Simulation summary

According to r2SCAN, the (110) surface of MgScZr2 [P4mm] (6.7 Å film) has a calculated electronic band gap of 0.00 eV.